Computed values

When an isolated Br atom on free-standing 1L h-BN with a hexagonal six-atom pore whose 6 rim atoms are each bonded to one H (at its landing site) is calculated with rev-vdW-DF2 on r²SCAN+rVV10 geometries, the M_tot (spin) is 1 μ_B. We ran harmonic transition-state theory on rev-vdW-DF2 on the reaction cyclo[C(CC)CHCHCHCH]* → cyclo[C(CC)CCHCHCH]* + H* on Al/Ru-terminated RuAl(110) (remark: this method missed its lab check on barriers) and found that its log10 k_f(200 °C) in s⁻¹ is 8.2, its log10 k_f(300 °C) in s⁻¹ is 9.1, its log10 k_f(400 °C) in s⁻¹ is 9.7 and its log₁₀(k_−1/s⁻¹), reverse step, per site with θ = 1 for each reacting adsorbate, T = 300 °C is 8.3. When H interstitial in 3:1:2 (In:Al:Zn) amorphous In-Al-Zn oxide (charge -1, H bonded to an O whose neighbours are Zn at 2.07 Å, In at 2.21 Å, In at 2.30 Å, next O at 2.25 Å from the H) is calculated with DFT (r2SCAN) (remark: a learned potential made the glass; this method's wavenumbers just missed their lab check), the harmonic O-H stretching frequency is 3675 cm⁻¹, the interatomic distance of the O–H bond is 0.968 angstrom and the Bader net charge on hydrogen is 0.55 e. When a surface Cu atom (bonded to H and 8 Cu, and to Si of the adsorbate; 0.1 Å above the adsorbate-free surface's top heavy atom) beside reacted SiHCl3 (split into Cl2HSi (on Cu) and Cl (on Cu)) on clean (100) surface of copper (at a coverage of 0.99/nm²) is calculated with r²SCAN ΔSCF on r²SCAN+rVV10 geometries (remark: its lab check passed, but had no case like this; other products may be lower), the BE(Cu 2p3/2) relative to the Fermi edge with single-line experimental calibration is 933.05 eV, the binding energy offset of the copper 2p3/2 photoemission peak from the substrate's own peak is 0.24 eV, the Cu 2p3/2 XPS shift due to initial-state effects, measured from the substrate's own peak is 0.18 eV and the Cu 2p3/2 XPS shift due to final-state effects, measured from the substrate's own peak is 0.06 eV. When the Cu-decorated (001) Σ5 twist GB in BCC Mo (solute coverage 1.01 atoms/nm²) is calculated with DFT (r2SCAN) (remark: this method missed its lab check), the lowest segregation energy E_seg,min with respect to the most stable solute site in bulk Mo (negative if bound) is -0.89 eV. We ran rev-vdW-DF2 on the reaction Ni(CO)4* → Ni(CO)3* + CO* on Ni-terminated δ-Ni2Si(100) (axes b < a < c) precovered with 7.6 H per nm² (A = 1.05 nm²) (remark: this method missed its lab check on clean surfaces' barriers; the barrier may be too high, as the path starts above the reactants' lowest state; the layer rearranges into a higher form than its reference, and a lower one may exist) and found that its TS energy vs. gas-phase reactant is -1.31 eV. When an O atom (bonded to 3 In; 2.93 Å from the defect) at an O vacancy with one H 2.6 Å away (charge -1; as H on metal; the missing O was bonded to 3 In; the metals nearest to the vacant site are In at 1.7 Å, In at 1.8 Å, In at 2.3 Å, In at 3.1 Å and Ga at 3.4 Å) in amorphous In-Ga-Zn-O (In:Ga:Zn = 2:1:1) is calculated with LAK on r²SCAN geometries (remark: such values missed their lab check; a learned potential made the glass; it may ionize in a larger cell; metals trap two of the electrons, and in HSE06 such forms are almost never as stable as charge +1), the ¹⁷O quadrupolar coupling constant C_Q is 3.89 MHz. We ran binary-encounter-Bethe (BEB) theory on G0W0 levels//ωB97X-D3(BJ) on gaseous InMe2(NEt2) (name: (diethylamido)dimethylindium) (remark: not checked against measurements) and found that its electron-impact ionisation rate coefficient for Maxwellian electrons at kT = 2 eV is 9.3e-16 m³/s, its electron-impact ionisation rate coefficient for Maxwellian electrons at kT = 3 eV is 6.3e-15 m³/s, its electron-impact ionisation rate coefficient for Maxwellian electrons at kT = 5 eV is 3.7e-14 m³/s and its electron-impact ionisation rate coefficient for Maxwellian electrons at kT = 10 eV is 1.9e-13 m³/s. We ran hybrid DFT (HSE06) on a P(Si)-H(i) pair in zircon (ZrSiO4) (charge -1, spin 1/2, about C1 symmetry, nucleus: O with 1 Si at 1.61 Å and 2 Zr at 2.19 to 2.20 Å, 2.2 Å from the atom with the most spin) (remark: this charge is never the stable one) and found that its a_iso(¹⁷O) is 5.94 MHz, its anisotropic part b of the ¹⁷O hyperfine interaction (A∥ = a_iso + 2b) is -1.86 MHz, its N↑ − N↓ in the atom's Voronoi cell is 0.040 electrons, its local s-channel spin population (PAW-sphere projection) is -0.001 electrons and its integrated p spin density inside the atomic PAW sphere is 0.002 electrons. We ran ωB97M-V/SMD//B3LYP-D4 with no outer waters and a literature proton hydration energy on the aqueous equilibrium [Hf(C3H2O4)(H2O)6]²⁺ ⇌ [Hf(C3H2O4)(OH)(H2O)5]⁺ + H⁺ (ligand, in any protonation state: malonate) (remark: this method missed its lab check; the method's mean absolute error on like measurements is 4.1 log units) and found that its acid dissociation constant (pKa) at 25 °C is -1.7 and its standard Gibbs energy of reaction (Δ_rG°) at 25 °C is -9.8 kJ mol⁻¹. When a S(O)-Ti(Hf) pair in monoclinic hafnium dioxide (charge -2, spin 1, on the O site with 3 Hf at a mean 2.08 Å, about C1 symmetry, nucleus: Ti with 6 O at 2.16 to 2.31 Å and 1 S at 2.33 Å, part of the defect and with the most spin) is calculated with DD-PBE0 on HSE06 geometries, the N↑ − N↓ in the atom's Voronoi cell is 1.557 electrons. We ran PBEsol ΔSCF on r²SCAN geometries on a Si(Hf)-Si(Hf) pair in hafnon (hafnium orthosilicate) (charge 0, atom: Si with 5 O at 1.69 to 1.88 Å, part of the defect) (remark: such values missed their lab check; the frozen core may make Si's shifts 10 to 20% too large) and found that its Si 2p XPS chemical shift relative to the defect-free host is 1.74 eV. When a freestanding 1.19-nm-thick (101)-oriented thin film of molybdenum disilicide in I4/mmm (12 atomic planes, both sides ending in Si 0.99 Å above the adjacent Mo plane as cut, ordered O overlayer adsorbed on the upper side at 7.4 atoms nm⁻², current in the [010] direction at 300 K) is calculated with RPBE on rescaled r²SCAN geometries (remark: not checked against measurements), the Sharvin conductance per unit width with E_F shifted by -0.2 eV is 8.03 G₀/nm, the Sharvin conductance per unit width with E_F shifted by -0.1 eV is 8.34 G₀/nm, the Sharvin conductance per unit width with E_F shifted by +0.1 eV is 5.63 G₀/nm and the Sharvin conductance per unit width with E_F shifted by +0.2 eV is 5.38 G₀/nm. We ran DFT (r2SCAN) on a Zn atom (bonded to 4 O; 1.77 Å from the defect) at an O vacancy (charge +2; the missing O was bonded to 3 Zn; nearest metals Zn at 1.8 Å, Zn at 1.9 Å, Ga at 3.0 Å, Ga at 3.1 Å and Ga at 3.2 Å) in amorphous GaZnO_x (Ga/Zn = 1/2) (remark: such values missed their lab check; a learned potential made the glass; includes a lasting rearrangement of the glass) and found that its C_Q(⁶⁷Zn) is 27.2 MHz and its η (EFG) is 0.39. We ran DFT (r2SCAN) on V_O containing one H in amorphous In_1Ga_1Mg_1O_x (charge: +1, H–In bond: 1.76 Å, nearest O to H: 2.79 Å) (remark: a learned potential made the glass; this method's wavenumbers just missed their lab check) and found that its highest harmonic wavenumber of H is 1624 cm⁻¹ and its Bader net charge on hydrogen is -0.42 e. When layered hexagonal (held flat) AlN with B on 8.33% of the cation sites and Y on 8.33% of the cation sites (stress-free, one quasi-random Al40B4Y4N48 cell) is calculated with DFT (LDA) (remark: not checked against measurements), the energy referenced to the wurtzite polymorph is 238.3 meV per formula unit. When an O vacancy with added F near the interface of amorphous SiO2 on amorphous InGaZnO4 (0.1 Å into the amorphous SiO2 from interface 2) is calculated with hybrid DFT (HSE06) (remark: one site in one model; a nearby site is lower; a lower state of another sort isn't counted; not checked against measurements), the reaction energy of passivation with F2 as the atomic reservoir, E_F at midgap of amorphous InGaZnO4 (negative if exothermic) is -4.82 eV and the E_reaction (passivation by HF, −1/2 H2) at E_F = E_midgap of a-InGaZnO4, negative for exothermic is -1.92 eV. We ran DFT (r2SCAN) on Br(i) in Ru2Al3 in I4/mmm (lowest-energy site, Br coordinated by 2 Al and 4 Ru, host Al pushed off lattice sites) and found that its partial charge on bromine from Bader analysis is -0.81 e and its Br Bader volume is 16.1 Å3. We ran rev-vdW-DF2 on the Sb_5 cluster on α-cristobalite SiO2(101) (2.4 OSiMe3/nm², 2.4 OH/nm²) (lowest-energy structure found, unreacted with the surface) (remark: the same calculation in r2SCAN+rVV10 missed its lab check; an atom lies within the surface; may include a change of the surface itself; includes the cost of raising sunken adatoms to the surface) and found that its E_(N−1) + E_1 − E_N (adsorbed clusters and isolated adatom) is 1.60 eV. We ran HISS on interstitial O near the interface of amorphous Al2O3 on amorphous InGa3Zn2O8 (0.8 Å into the amorphous InGa3Zn2O8 from interface 1, bonded to 1 O + 1 Zn at charge +1, bonded to 1 Al + 1 Ga + 1 Zn at charge -2) (remark: one site in one model; includes a wider rearrangement of the stack; the defect moves or rebonds away from this site; not converged with the cell's size; its depth differs with its charge; the same calculation in HSE06 missed its lab check) and found that its E(0/-2) − E_V, with E_V of amorphous InGa3Zn2O8 is 2.62 eV. When an O atom (neighbours Ga at 1.93 Å (which has 4 O), Zn at 1.94 Å (4 O), Ga at 2.00 Å (3 O), Zn at 2.07 Å (4 O); 1.7 Å from the defect) at an O vacancy (charge 0; the missing O was bonded to 2 Ga and 1 Zn; nearest metals Ga at 1.4 Å, Zn at 1.8 Å, Ga at 2.0 Å, Zn at 3.1 Å and Zn at 3.2 Å) in amorphous GaZnO_x (Ga/Zn = 1/1) is calculated with r²SCAN with a full core hole (remark: such values missed their lab check; a learned potential made the glass), the O K-edge XAS onset shift vs. the same atom in the defect-free structure is 0.27 eV and the centre-of-gravity shift of the O K-edge absorption spectrum with respect to the same atom in the defect-free cell is 0.44 eV. We ran hybrid DFT (HSE06) on an Y(Al)-V(Al) pair in wurtzite aluminum nitride in P6_3mc (charge -2, spin 1/2, about Cs symmetry, nucleus: N with 3 Al at 1.81 to 2.06 Å and 1 Y at 2.17 Å, 2.91 Å from the atom with the most spin) and found that its a_iso(¹⁴N) is 6.46 MHz, its ¹⁴N anisotropic hyperfine constant b (A∥ = a + 2b) is 2.47 MHz, its e²Qq/h (¹⁴N) is -1.08 MHz, its quadrupole asymmetry parameter is 0.07, its N↑ − N↓ in the atom's Voronoi cell is 0.046 electrons and its local s-channel spin population (PAW-sphere projection) is 0.003 electrons. When Bi diffusion along the Σ11 (113)[1-10] symmetric tilt grain boundary in fcc Rh is calculated with DFT-PBEsol (remark: the same calculation in r2SCAN missed its lab check), the activation energy Q for diffusion parallel to [1-10], incl. any defect formation is 2.53 eV, the activation energy Q for diffusion parallel to [33-2], incl. any defect formation is 3.30 eV, the activation energy in the easiest direction minus the bulk value is -0.98 eV and the activation energy in the easiest direction minus the bulk value, plus the segregation energy is -1.52 eV. We ran DFT (r2SCAN) on F(i) diffusion in RuTi in Pm-3m (rate-limiting transition state for 3D diffusion, F with 2 Ti and 3 Ru neighbors) and found that its nearest F–Ti separation is 1.87 angstrom, its nearest F–Ru separation is 2.25 angstrom, its distance between the F atom and the closest Ti site of the perfect lattice is 1.54 angstrom and its fluorine hopping distance is 2.17 angstrom. We ran r²SCAN on HSE06 geometries on interstitial Ni in alpha-Al2O3 in R-3c (charge +1, spin 1/2, about Ci symmetry, nucleus: Ni with 6 O at 2.01 to 2.13 Å and 2 Al at 2.18 Å, part of the defect and with the most spin) (remark: transition-metal guests' couplings missed their lab check; the orbital term is left out, and may be large) and found that its ⁶¹Ni anisotropic hyperfine coupling (A_∥ − A_iso)/2 is 88.1 MHz. When a single Zn adatom at an A step (with a square microfacet) of Ni(111) is calculated with RPBE (remark: the same calculation in r2SCAN+rVV10 missed its lab check on barriers), the E_a for hopping on the upper terrace is 0.055 eV, the edge-diffusion activation barrier at the lower step edge (hop mechanism) is 0.251 eV, the activation energy for hopping down over the step edge, starting at the upper edge is 0.214 eV, the ΔE_ES for the hopping mechanism, E_TS(descent) − E_TS(terrace) is 0.174 eV, the exchange barrier for interlayer transport down the step, measured from the upper-edge site is 0.590 eV and the ES barrier for descent by exchange, E_saddle(step) − E_saddle(terrace) is 0.550 eV. We ran LAK on r²SCAN geometries on InGaZnO4 (R3m) with Nb on 6.25% of the In sites (7.7×10²⁰ cm⁻³) (crystal with Ga and Zn in separate layers, periodic array of neutral dopants, at the undoped r2SCAN lattice, site symmetry 3m, no spin-orbit coupling) (remark: not checked against measurements; another form is close in energy, and other methods may prefer it) and found that its rigid-band Fermi level above the CBM of the pristine host at the same electron density is 0.971 eV and its Fermi-level DOS of the undoped crystal in the rigid-band approximation (RBA) at the same electron density n is 1.5e+21 per eV per cm³. We ran ωB97M-V/SMD//B3LYP-D4 on the aqueous cleavage of the Sn-O bond of Sn(CH3)(OH)2-OSn(OH)2CH3 (a cluster model of a tin-oxo resist) by H2O2 (keeping its O-O bond) (explicit solvation by 3 further H2O, 1 mol dm⁻³ etchant, mechanism in which the metal first coordinates the new ligand) (remark: this method missed its lab check; the change with temperature is unreliable; the metal has fewer neighbors than in many solids, so may react far more easily than its film; the metal may hold too few waters; ωB97M-V's barriers on metals are below measured ones; forms with a further bridge, which can be much lower, were left out) and found that its ΔG‡(80 °C, largest rise from reactants or any earlier minimum) is 13.2 kJ mol⁻¹ and its log10 of the per-bond transition state theory rate in s⁻¹ at 80 °C in 1 M etchant is 10.9. We ran transition-state theory on r²SCAN+rVV10 with PBEsol's prefactor on a single Sn adatom at a type-A step edge (square microfacet) of Pd(111) (remark: this method missed its lab check on barriers; the slab's magnetism may be an artefact) and found that its adatom jump rate per path on the terrace at 25 °C is 1.6e+10 s⁻¹ and its adatom jump rate per path on the terrace at 100 °C is 4e+10 s⁻¹. When an O atom (bonded to 3 Ga; 3.71 Å from the defect) at interstitial H (charge -1; as a hydroxyl; nearest metals Zn at 2.2 Å, Ga at 2.6 Å, Ga at 2.7 Å, Ga at 2.8 Å and Ga at 2.9 Å) in amorphous GaZnO_x (Ga/Zn = 5/1) is calculated with LAK on r²SCAN geometries (remark: such values missed their lab check; a learned potential made the glass; metals trap two of the electrons; includes a lasting rearrangement of the glass), the ¹⁷O quadrupolar coupling constant C_Q is 3.87 MHz. When Si on In's site next to a vacancy of In in zinc-blende InP in F-43m (charge -2, atom: P with 3 In at 2.52 to 2.53 Å, 2.2 Å from the defect) is calculated with HSE06 ΔSCF on r²SCAN geometries (remark: such values missed their lab check, which had only other elements; one k-point can split like atoms by about 0.3 eV), the P 2p XPS chemical shift relative to the defect-free host is -1.10 eV. We ran r²SCAN+rVV10 on silver ad-atom on a free-standing InSe sheet one layer thick (remark: not checked against measurements) and found that its binding energy of the free neutral atom to the sheet (positive if bound) is 0.94 eV.